DFT results

We ran rev-vdW-DF2 on a neutral Pt vacancy in RhPtGe (space group F-43m) (24-atom cell) and found that its density of states within about 0.4 eV of the Fermi level is 0.413 states/eV per atom.

When V3WC4 (space group Fmm2) is calculated with r2SCAN-L, the density of states within about 0.4 eV of the Fermi level is 0.767 states/eV per atom.

When a neutral interstitial H atom in PdPt$_3$Fe$_4$ (space group P4/mmm, no. 123) (calculated in a cell of 32 atoms) is calculated with r2SCAN, the density of states within about 0.4 eV of the Fermi level is 0.588 states/eV per atom, the spin polarisation near the Fermi level is -55.78 %, the net spin moment of the cell is 56.56 μB and the largest spin moment on one atom is 3.281 μB.

When Pb incorporated on the In sublattice in Bi$_2$In$_2$Te$_5$ (space group P-3m1, no. 164) (site fraction 1/8) is calculated with LDA (remark: doubtful), the density of states within about 0.4 eV of the Fermi level is 0.355 states/eV per atom.

When a neutral Rh vacancy in Al$_3$RhRu$_2$ (space group P-3m1, no. 164) (calculated in a cell of 36 atoms) is calculated with r2SCAN+D3(BJ)-ATM, the density of states within about 0.4 eV of the Fermi level is 0.465 states/eV per atom.

When Ti2AlO (space group P63/mmc) is calculated with HSE06, the density of states within about 0.4 eV of the Fermi level is 0.441 states/eV per atom.

When Pt incorporated on the Pd sublattice (site 2 of 3) in Cu$_3$Au$_2$Pd$_3$ (space group Pmmm, no. 47) (site fraction 1/12) is calculated with r2SCAN+rVV10, the density of states within about 0.4 eV of the Fermi level is 0.469 states/eV per atom.

When a neutral In vacancy (next to 6 In) in In$_4$PdCa (space group P2$_1$/m, no. 11) (calculated in a cell of 24 atoms) is calculated with PBEsol, the density of states within about 0.4 eV of the Fermi level is 0.414 states/eV per atom.

When SrFe2Se4 (space group I4/m) is calculated with HSE06, the density of states within about 0.4 eV of the Fermi level is 0.342 states/eV per atom, the spin polarisation near the Fermi level is 65.63 % and the largest spin moment on one atom is 3.073 μB.

When a neutral Sr vacancy in Fe$_3$Sr$_4$LiO$_{12}$ (space group Im-3m, no. 229) (calculated in a cell of 40 atoms) is calculated with PBEsol, the density of states within about 0.4 eV of the Fermi level is 0.533 states/eV per atom, the net spin moment of the cell is 20.69 μB and the largest spin moment on one atom is 2.200 μB.

We ran AM05 on MnFePd2Ni4 (space group Pm) and found that its density of states within about 0.4 eV of the Fermi level is 0.859 states/eV per atom, its spin polarisation near the Fermi level is -23.11 % and its largest spin moment on one atom is 3.522 μB.

We ran HSE12s on Pt incorporated on the Ni sublattice (site 2 of 5) in Cu$_2$Ni$_5$Co$_3$ (space group P3m1, no. 156) (20% Pt-doped) (remark: doubtful: the cell isn't fully relaxed) and found that its density of states within about 0.4 eV of the Fermi level is 0.301 states/eV per atom, its spin polarisation near the Fermi level is -22.54 %, its net spin moment of the cell is 10.59 μB and its largest spin moment on one atom is 2.289 μB.

We ran HSE06 on Ag$_2$GeSbS$_4$ (space group Pmn2$_1$, no. 31) and found that its density of states within about 0.4 eV of the Fermi level is 0.095 states/eV per atom.

When Zn$_{11}$CoMg (space group P-1, no. 2) is calculated with HSE06, the density of states within about 0.4 eV of the Fermi level is 0.264 states/eV per atom.

We ran PBEsol on the neutral Pt vacancy (V$_\text{Pt}$) (4-fold site) in yttrium manganese platinum silicide (Y$_2$MnPt$_3$Si$_4$) (space group P-4m2) (calculated in a cell of 30 atoms) and found that its density of states within about 0.4 eV of the Fermi level is 0.546 states/eV per atom, its spin polarisation near the Fermi level is -18.55 %, its net spin moment of the cell is 4.258 μB and its largest spin moment on one atom is 2.201 μB.

When a neutral C vacancy (site 1 of 2) in Ti$_2$CN (space group P-1, no. 2) (calculated in a cell of 24 atoms) is calculated with LDA, the density of states within about 0.4 eV of the Fermi level is 0.352 states/eV per atom.